[r2SCAN+rVV10] Bi₂OS₂ (C2/m), 300 K: 3rd-order/2nd-order force ratio in percent for thermal displacements with classical statistics = 17, percent of heat-carrying phonon scattering due to four-phonon processes = 12, wave-like tunneling share of κL in percent = 8
[r2SCAN+U] NiCr2GeO6 (R3), at 600 K: 3rd-order/2nd-order force ratio in percent for thermal displacements with classical statistics = 18, percent of heat-carrying phonon scattering due to four-phonon processes = 5, wave-like tunneling share of κL in percent = 4
[r2SCAN meta-GGA] SrZnOSe (P6₃mc), 300 K: 3rd-order/2nd-order force ratio in percent for thermal displacements with classical statistics = 22, percent of heat-carrying phonon scattering due to four-phonon processes = 12, wave-like tunneling share of κL in percent = 2
[r2SCAN+rVV10] CdZnSe2 (P3m1), at 300 K: 3rd-order/2nd-order force ratio in percent for thermal displacements with classical statistics = 23, percent of heat-carrying phonon scattering due to four-phonon processes = 22, wave-like tunneling share of κL in percent = 1
[r2SCAN meta-GGA] tetragonal Nb₅Ge₃, 600 K: 3rd-order/2nd-order force ratio in percent for thermal displacements with classical statistics = 18, percent of heat-carrying phonon scattering due to four-phonon processes = 12, wave-like tunneling share of κL in percent = 8
[r2SCAN meta-GGA] ThNCl (P4/nmm), 300 K: 3rd-order/2nd-order force ratio in percent for thermal displacements with classical statistics = 11, percent of heat-carrying phonon scattering due to four-phonon processes = 10, wave-like tunneling share of κL in percent = 2
[r2SCAN+U] NiIrF₆ (R3̄), 300 K: 3rd-order/2nd-order force ratio in percent for thermal displacements with classical statistics = 18, percent of heat-carrying phonon scattering due to four-phonon processes = 8, wave-like tunneling share of κL in percent = 3
[r2SCAN+rVV10] 3R-WS₂, 600 K: 3rd-order/2nd-order force ratio in percent for thermal displacements with classical statistics = 16, percent of heat-carrying phonon scattering due to four-phonon processes = 12, wave-like tunneling share of κL in percent = 0.00
[r2SCAN meta-GGA] β-LaSc₃(BO₃)₄ (R32), 600 K: 3rd-order/2nd-order force ratio in percent for thermal displacements with classical statistics = 18, percent of heat-carrying phonon scattering due to four-phonon processes = 35, wave-like tunneling share of κL in percent = 52
[r2SCAN meta-GGA] InAl₂N₃ (Cc), 600 K: 3rd-order/2nd-order force ratio in percent for thermal displacements with classical statistics = 19, percent of heat-carrying phonon scattering due to four-phonon processes = 5, wave-like tunneling share of κL in percent = 1
[r2SCAN meta-GGA] Sc₃AlO₆ (Cmc2₁), 600 K: 3rd-order/2nd-order force ratio in percent for thermal displacements with classical statistics = 20, percent of heat-carrying phonon scattering due to four-phonon processes = 14, wave-like tunneling share of κL in percent = 40
[r2SCAN meta-GGA] SrSbAsO₆ (P312), 600 K: 3rd-order/2nd-order force ratio in percent for thermal displacements with classical statistics = 17, percent of heat-carrying phonon scattering due to four-phonon processes = 9, wave-like tunneling share of κL in percent = 7
[r2SCAN meta-GGA] Nd₃CuGeS₇ (P6₃), 300 K: 3rd-order/2nd-order force ratio in percent for thermal displacements with classical statistics = 17, percent of heat-carrying phonon scattering due to four-phonon processes = 5, wave-like tunneling share of κL in percent = 6
[r2SCAN+rVV10] ordered Ga₀.₇₅Al₀.₂₅Sb (P4̄3m), 600 K: 3rd-order/2nd-order force ratio in percent for thermal displacements with classical statistics = 24, percent of heat-carrying phonon scattering due to four-phonon processes = 35, wave-like tunneling share of κL in percent = 1
[r2SCAN meta-GGA] hexagonal perovskite Ba₅Ta₄O₁₅, 300 K: 3rd-order/2nd-order force ratio in percent for thermal displacements with classical statistics = 15, percent of heat-carrying phonon scattering due to four-phonon processes = 8, wave-like tunneling share of κL in percent = 13
[r2SCAN+U] Ca₄NiO₆ (R3̄c), 600 K: 3rd-order/2nd-order force ratio in percent for thermal displacements with classical statistics = 21, percent of heat-carrying phonon scattering due to four-phonon processes = 11, wave-like tunneling share of κL in percent = 26